Simulation summary

formula & system & theory & remark & overall reaction energy per atom removed [eV] \\
\hline
(100) surface of δ-ZnCl$_2$ & reaction Zn* + 2 Cl* + HI(g) → Zn vacancy + ZnClI(g) + HCl(g) at a top Zn atom (originally bonded to 4 Cl), in-plane supercell area: 1.82 nm2 & RPBE//r²SCAN+rVV10 & r2SCAN+rVV10 missed its lab check on which materials etch & 0.91 \\
(111) surface of β-PbF$_2$ & reaction Pb* + 2 F* + 2 SiI4(g) → Pb vacancy + PbI2(g) + 2 SiFI3(g) at a top Pb atom (originally bonded to 7 F), in-plane supercell area: 1.35 nm2 & ωB97M-V//r²SCAN+rVV10 & r2SCAN+rVV10 missed its lab check on which materials etch; may include a rearrangement of the surface; the vacancy's form may be peculiar to r2SCAN+rVV10 & 0.39 \\